DFT results

- RhCo7 in Fm-3m, (001)-plane biaxial strain: +4.5%: WC energy relative to the unstrained cell 30.39 meV/atom, mean in-plane stress, positive in tension 8.478 GPa
- tetragonal perovskite barium titanate, [110] axis strained by +2.4%, remaining dimensions unchanged: LDA energy relative to the unstrained cell 7.442 meV/atom, uniaxial stress, positive in tension 8.036 GPa
- Pb2SiGe2 in Cm, uniaxial strain ∥ [100]: -2%: r2SCAN energy relative to the unstrained cell 3.076 meV/atom, uniaxial stress, positive in tension -1.570 GPa
- ScAg2O4 in I41/a, (001)-plane biaxial strain: +2%: PET-OMat-S (machine-learned potential) energy relative to the unstrained cell 6.619 meV/atom, mean in-plane stress, positive in tension 4.388 GPa
- SbGa3Se4Te2 in Cm, -0.8% uniaxial strain along [100]: PBEsol energy relative to the unstrained cell 0.300 meV/atom, uniaxial stress, positive in tension -0.378 GPa
- Ca2PbCl6 in P-31m, (0001)-plane biaxial strain: -1.5%: rev-vdW-DF2 energy relative to the unstrained cell 2.189 meV/atom, mean in-plane stress, positive in tension -0.758 GPa
- Co4Pt5Cu in P4/mmm, (001)-plane biaxial strain: +1%: LDA energy relative to the unstrained cell 2.921 meV/atom, mean in-plane stress, positive in tension 3.412 GPa
- Mg2CdZnO4 in Pm, uniaxial strain ∥ [100]: -0.8%: MACE-MPA-0+D3(BJ) (machine-learned potential) energy relative to the unstrained cell 0.268 meV/atom, uniaxial stress, positive in tension -0.817 GPa
- AlGeTaO6 in P42nm, +3% uniaxial strain along [001]: PET-OMat-S+D3(BJ) (machine-learned potential) energy relative to the unstrained cell 10.32 meV/atom, uniaxial stress, positive in tension 10.61 GPa
- Ag5Al4 in Immm, (010)-plane biaxial strain: +2.4%: PET-OMAD-S (machine-learned potential) energy relative to the unstrained cell 5.543 meV/atom, mean in-plane stress, positive in tension 2.291 GPa
- MgPb3Sn2S6 in P3m1, -1.5% biaxial (0001) strain at constant perpendicular cell length: SG4 energy relative to the unstrained cell 4.528 meV/atom, mean in-plane stress, positive in tension -2.047 GPa
- Mg2Cd3Se3Te2 in R3m, -1.5% biaxial strain in the (10-10) plane: PET-MAD-S 1.6+D3(BJ) (machine-learned potential) energy relative to the unstrained cell 2.797 meV/atom, mean in-plane stress, positive in tension -0.994 GPa
- PbSn4HgSe6 in P2/m, (010)-plane biaxial strain: +1%: MACE-MPA-0 (machine-learned potential) energy relative to the unstrained cell 1.022 meV/atom, mean in-plane stress, positive in tension 0.595 GPa
- lithium metasilicate in Cmc21, uniaxial strain ∥ [010]: +2.4%: LDA energy relative to the unstrained cell 1.900 meV/atom, uniaxial stress, positive in tension 2.680 GPa
- Hf2Ti2IrCu in P4/mmm, (001)-plane biaxial strain: -3.6%: PET-OMat-S (machine-learned potential) energy relative to the unstrained cell 23.95 meV/atom, mean in-plane stress, positive in tension -6.488 GPa
- Cd3Zn5S6Te2 in P3m1, +1.6% biaxial strain in the (0001) plane, other dimensions held: Stillinger-Weber (force field) energy relative to the unstrained cell 7.917 meV/atom, mean in-plane stress, positive in tension 3.173 GPa
- carbonyl sulfide in R3m, +2% biaxial (10-10) strain at constant perpendicular cell length: r2SCAN+D3(BJ) energy relative to the unstrained cell 0.959 meV/atom, mean in-plane stress, positive in tension 0.336 GPa
- Zn8S5Se2Te in P3m1, +1.5% biaxial (0001) strain at constant perpendicular cell length: PET-OMAD-S (machine-learned potential) energy relative to the unstrained cell 4.571 meV/atom, mean in-plane stress, positive in tension 2.239 GPa
- Ba2AuN in Cmcm, +2% biaxial (001) strain at constant perpendicular cell length: r2SCAN energy relative to the unstrained cell 5.830 meV/atom, mean in-plane stress, positive in tension 1.817 GPa
- Na2Al2As3 in P21/c, (010)-plane biaxial strain: +1.2%: PET-MAD-S 1.6 (machine-learned potential) energy relative to the unstrained cell 1.530 meV/atom, mean in-plane stress, positive in tension 0.886 GPa
- CdPb4Se5 in I4/mmm, +2% biaxial (110) strain at constant perpendicular cell length: MACE-MPA-0 (machine-learned potential) energy relative to the unstrained cell 6.564 meV/atom, mean in-plane stress, positive in tension 1.623 GPa
- InGa5P2As4 in Pm, (001)-plane biaxial strain: +1.2%: PET-OMAD-S (machine-learned potential) energy relative to the unstrained cell 2.964 meV/atom, mean in-plane stress, positive in tension 1.688 GPa
- Pt3S3TeSe2 in Cm, (001)-plane biaxial strain: +1.6%: PET-OMat-S (machine-learned potential) (remark: doubtful: it relaxed to a cell whose proportions differ from the given one's by over 8%) energy relative to the unstrained cell 2.514 meV/atom, mean in-plane stress, positive in tension 1.129 GPa
- CsRbV2N4 in F-43m, -3.6% biaxial strain in the (001) plane: r2SCAN energy relative to the unstrained cell 19.95 meV/atom, mean in-plane stress, positive in tension -4.894 GPa